First-principles data

Calculations on neutral Vac_Hf in Ta₂HfSi₂ (P4/mbm) (supercell of 30 atoms) with r2SCAN+SOC yield a N(E) within ~0.4 eV of EF of 0.314 states/eV per atom.
Calculations on PtPdRh₂O₄ (P2/m) with r2SCAN-L yield a N(E) within ~0.4 eV of EF of 0.204 states/eV per atom.
With r2SCAN meta-GGA, we obtain for neutral Vac_Sc (13-fold site) in PtSc₃C (Imma) (supercell of 30 atoms) (remark: doubtful: a label or description may not fit the structure that was computed) a N(E) within ~0.4 eV of EF of 0.709 states/eV per atom.
Calculations on CaRhZn (C2/m) with vdW-DF3-opt1 yield a N(E) within ~0.4 eV of EF of 0.562 states/eV per atom.
With DFT (PBEsol), we obtain for C15 Ir₂Gd a N(E) within ~0.4 eV of EF of 0.782 states/eV per atom, a spin polarisation in the vicinity of the Fermi level of 1.53 % and a largest single-site spin moment (m_max) of 7.018 Bohr magnetons.
Calculations on NiZrGe (P4/nmm) with DFT (PBEsol) yield a N(E) within ~0.4 eV of EF of 0.595 states/eV per atom.
Calculations on a neutral La vacancy in LaGa3 (P63/mmc) (24-atom cell) with DFT-LDA yield a N(E) within ~0.4 eV of EF of 0.442 states/eV per atom.
With r2SCAN meta-GGA, we obtain for Pb_W in tungsten digermanide (WGe₂) (I4/mmm) (20% Pb doping) a N(E) within ~0.4 eV of EF of 0.354 states/eV per atom.
Calculations on tin monosulfide (SnS) (Amm2) with r2SCAN+rVV10 yield a N(E) within ~0.4 eV of EF of 0.049 states/eV per atom.
Calculations on La₂MgCa (P4/mmm) with AM05 yield a N(E) within ~0.4 eV of EF of 1.278 states/eV per atom.
Calculations on tantalum triselenide (TaSe₃) (P2₁/m) with rev-vdW-DF2 yield a N(E) within ~0.4 eV of EF of 0.190 states/eV per atom.
With rVV10, we obtain for Ti3InS6 (P-3m1) a N(E) within ~0.4 eV of EF of 0.445 states/eV per atom.
With N12, we obtain for a neutral Cu vacancy (next to 10 Cu and 2 Mg) in MgCu5 (R32) (24-atom cell) a N(E) within ~0.4 eV of EF of 0.313 states/eV per atom.
With r2SCAN+D3(BJ), we obtain for Sb_Te (site 2 of 2) in Pt₃SSe₃Te₂ (Cm) (1/12 substitution) a N(E) within ~0.4 eV of EF of 0.212 states/eV per atom.
With HSE06 hybrid DFT, we obtain for Ta2Ru3Co3 (P4mm) a N(E) within ~0.4 eV of EF of 0.625 states/eV per atom.
With DFT (PBEsol), we obtain for Ga substituting for Sn in SnGe5 (P21/m) (1 in 8) a N(E) within ~0.4 eV of EF of 0.115 states/eV per atom.
Calculations on hP16-WB3 (P63/mmc) with DFT-LDA yield a N(E) within ~0.4 eV of EF of 0.090 states/eV per atom.
With r2SCAN+rVV10, we obtain for As_Cr in C15 Cr₂Ti (1/16 substitution) (remark: doubtful: the average over energy may be far from the value at the Fermi level itself, and can even change the other way) a N(E) within ~0.4 eV of EF of 0.703 states/eV per atom.
Calculations on Ag5InSn (P4/mmm) with HSE06 hybrid DFT yield a N(E) within ~0.4 eV of EF of 0.327 states/eV per atom.
Calculations on neutral Vac_Ag (next to 4 Ag and 6 Al) in Al₇Ag₅Y (C2) (supercell of 26 atoms) with r2SCAN+rVV10+SOC yield a N(E) within ~0.4 eV of EF of 0.256 states/eV per atom.
Calculations on neutral Vac_Ru in RuZr₅Sb₃ (P6₃/mcm) (supercell of 36 atoms) with r2SCAN+SOC yield a N(E) within ~0.4 eV of EF of 0.668 states/eV per atom.
With HISS, we obtain for Pt_Fe in L12 GaFe₃ (Pm3̄m) (16.7% Pt doping) a N(E) within ~0.4 eV of EF of 0.312 states/eV per atom, a spin polarisation in the vicinity of the Fermi level of -28.26 %, a total magnetization of the cell of 14.63 Bohr magnetons and a largest single-site spin moment (m_max) of 3.205 Bohr magnetons.
With SOGGA, we obtain for V₂Ta₂GeSi (P4mm) a N(E) within ~0.4 eV of EF of 0.574 states/eV per atom.
With r2SCAN meta-GGA, we obtain for neutral Vac_Cu (11-fold site) in Cu₅AgP (P4/mmm) (supercell of 28 atoms) a N(E) within ~0.4 eV of EF of 0.329 states/eV per atom.
With HSE06 hybrid DFT, we obtain for AlRh₄La₂Ge₃ (P4̄m2) a N(E) within ~0.4 eV of EF of 0.506 states/eV per atom.
Calculations on Na_Ca in CuRh₃Ca₂Sb₄ (C222) (1/6 substitution) with r2SCAN meta-GGA yield a N(E) within ~0.4 eV of EF of 0.514 states/eV per atom.
Calculations on neutral Cᵢ in WTa₄C₂N₃ (P3m1) (supercell of 40 atoms) with BEEF-vdW (remark: doubtful: the average over energy may be far from the value at the Fermi level itself, and can even change the other way) yield a N(E) within ~0.4 eV of EF of 0.252 states/eV per atom.
Calculations on O_N (next to 3 Sc and 3 Ti) in Ti₅Sc₃N₈ (R3̄m) (6.25% O doping) with r2SCAN meta-GGA yield a N(E) within ~0.4 eV of EF of 0.370 states/eV per atom.
Calculations on Pb_Al in AlZn₂Te₄ (P4̄2m) (1/4 substitution) with DFT (PBEsol) yield a N(E) within ~0.4 eV of EF of 0.511 states/eV per atom.
With r2SCAN+SOC, we obtain for Ge_Sb in Ga₂Zr₅Sb (Fmmm) (1/4 substitution) a N(E) within ~0.4 eV of EF of 1.061 states/eV per atom.
With DFT (PBEsol), we obtain for neutral Vac_Zr (8-fold site) in Sn₂Zr₃Sc (P4̄m2) (supercell of 24 atoms) a N(E) within ~0.4 eV of EF of 0.924 states/eV per atom.
With GAM, we obtain for neutral Vac_Ba (next to 6 As and 8 Pd) in Pd₃Ba₂As₃ (Immm) (supercell of 32 atoms) a N(E) within ~0.4 eV of EF of 0.452 states/eV per atom.